AgS in C2/c was studied in PW91, where its density of states within about 0.2 eV of the Fermi level equals 0.384 states/eV per atom and its mean Fermi velocity equals 5.728 10⁵ m/s.